First-principles data

According to DFT-PBE, a 2D form of SnBi2Se2Te2 (R3m) (2 layers) (remark: doubtful) has a work function of 3.3 eV.